Computed values

When a (11-20)-oriented slab of PdTe (approximately 10 Å thick, with Ni on the outermost Pd sites) is calculated with DFT-PBEsol, the work function Φ is 4.62 eV.

We ran DFT-HSE06 on a H_{i}[0] center in BaMnPF [P4/nmm] (32-site supercell, all Δμ = 0 relative to the elemental phases) (remark: doubtful: it includes the strain energy of another functional's geometry) and found that its defect formation enthalpy ΔHf is 0.70 eV.

We ran DFT-PBEsol on a Ni_{Pd} center in Hf2PdCu2 [P4/mbm] (1 out of 6) and found that its substitution energy E_sub is 1.01 eV.

We ran DFT (LDA) on RbK2Br3 [P-3m1] and found that its mean atomic volume is 33.4 Å3/atom.

We ran MACE-MPA-0 (machine-learned potential) on the (110) face of Ta2WMn [P4/mmm] (11.0 Å thick) and found that its surface energy is 2.72 J/m2.

We ran PBEsol+DMFT on the (100) face of CaRh2Al2 [P4/mbm] (3.7 Å thick) and found that its long-time d-shell moment in the paramagnet (maximum over sites) is 0.031 Bohr magnetons, its max. d-shell μ_inst is 1.052 Bohr magnetons and its quasiparticle mass enhancement factor m*/mb is 1.038.

We ran OFR2 on Ba3RuO5 [Immm] (remark: doubtful: it includes the strain energy of another functional's geometry) and found that its E_form is -2.29 eV/atom.

When a H_{i}[0] center in LiScAs2O7 [C2] (33-site supercell, all Δμ = 0 relative to the elemental phases) is calculated with DFT-HSE06, the defect formation enthalpy ΔHf is 1.15 eV.

We ran DFT-PBEsol on the (010) surface of Hf2ZrTiN4 [C2/m] (4.7 Å film) and found that its surface energy is 3.08 J/m2.

When Cd4Au4InSn3 [P-43m] is calculated with PET-OMat-S (machine-learned potential), the isotropic aggregate VS is 1.069 km s⁻¹ and the elastic-constant Debye temperature TD is 124.9 K.

When the (001) face of Ti4MoC4 [I4/m] (6.5 Å thick) is calculated with DFT-r2SCAN, the surface energy is 1.81 J/m2.

When Sn substituting for P in Al2NP [R3m] (1 in 7) is calculated with HSE06+D3(BJ) (remark: doubtful: a hybrid seldom loses a moment, so this one has probably kept a false state from its start), the computed maximum bandgap in the neighbourhood of the Fermi energy is 0.301 eV, the computed gap between the highest occupied and lowest unoccupied levels is 0.000 eV, the total spin magnetic moment of the cell is 0.000 Bohr magnetons and the largest local magnetic moment (spin contribution) is 0.000 Bohr magnetons.